Simulation summary

With a mean-field microkinetic model on RPBE//rev-vdW-DF2 (worse than guessing on published processes), we obtain for thermal ALD of Mo on Mo(110) from Mo(C6H6)(CO)3, then O2, then CH3OH (doses: 10 Pa for 2 s then 100 Pa for 10 s then 100 Pa for 10 s, with 5 s purges) (remark: this model missed its lab check; the model has no sink for the precursor's carbon, so any that stays limits growth; saturation is unsure, as dense layers rebuild the surface; the window has gaps; near this end, the lack of growth may be false, as a ligand can't leave in the model) a T<sub>low</sub> of the atomic layer deposition window, scanned from 50 to 400 °C of 100 °C.
With a mean-field microkinetic model on r²SCAN+rVV10//rev-vdW-DF2 (worse than guessing on published processes), we obtain for rhodium deposition on rhodium (111) via thermal ALD half-cycles of Rh(acac)(1,5-cod) and O<sub>3</sub> (doses: 10 Pa for 2 s then 100 Pa for 10 s, with 5 s purges, acac: acetylacetonate, cod: 1,5-cyclooctadiene) (remark: this model missed its lab check; depends on steps whose barriers are unknown; the model has no sink for the precursor's carbon, so any that stays limits growth; the slab's lower magnetic state isn't used) a T<sub>low</sub> of the atomic layer deposition window, scanned from 50 to 400 °C of 200 °C.
Calculations on thermal ALD of Ru on Ru(0001) from RuCl4, then N2H4 (doses: 10 Pa for 2 s then 100 Pa for 10 s, with 5 s purges) with a mean-field microkinetic model on RPBE//rev-vdW-DF2 (worse than guessing on published processes) (remark: this model missed its lab check; depends on steps whose barriers are unknown) yield a T<sub>low</sub> of the atomic layer deposition window, scanned from 50 to 400 °C of 350 °C and a maximum ALD window temperature in a 50–400 °C scan of 400 °C.
With a mean-field microkinetic model on r²SCAN+rVV10//rev-vdW-DF2 (worse than guessing on published processes), we obtain for the (MeCp)Ir(CHD)/N<sub>2</sub>O thermal ALD process for Ir on Ir(111) (doses: 10 Pa for 2 s then 100 Pa for 10 s, with 5 s purges, chd: 1,3-cyclohexadiene) (remark: this model missed its lab check; the model has no sink for the precursor's carbon, so any that stays limits growth) a T<sub>low</sub> of the atomic layer deposition window, scanned from 50 to 400 °C of 325 °C.